DFT results

## V6IrSi(2 0 1) surface (Pm-3, cubic)
DFT-r2SCAN results
vacuum work function: 4.51 eV

## Y5ZrN6 (C2/m), interstitial N
DFT-r2SCAN results
single-atom nitrogen binding energy in the host: -1.37 eV
relaxation volume of one N interstitial: 10.3 Å3
change in total magnetization of the cell upon insertion of one N atom: 0.00 Bohr magnetons

## Ba2TeF2 (I4/mmm, tetragonal)
r2SCAN+rVV10 results
E_form: -3.40 eV atom⁻¹

## Pb2SiSe4 (P21/c, monoclinic)
DFT-r2SCAN results
E_form: -0.63 eV atom⁻¹

## SrTm2O4 (Pnma)
DFT-HSE06 results
remark: 4f levels left out
calculated band gap: 5.39 eV

## CdI2-type iron(II) iodide
r2SCAN+rVV10 results
E_form: -0.30 eV atom⁻¹
measured: formation enthalpy = -25 kcal/mol (298 K)

## PrPa15N16 (Im-3m, cubic)
DFT-PBEsol results
remark: 4f levels left out
calculated band gap: 0.00 eV

## Sc7V8MoO32 (C2, monoclinic)
DFT-r2SCAN results
remark: the magnetic order is undecided
maximum atomic magnetic moment μ_max: 1.38 Bohr magnetons
magnetisation μ_0M: 0.07 T
E(lowest non-FM order) − E(FM): 0.0 meV per magnetic atom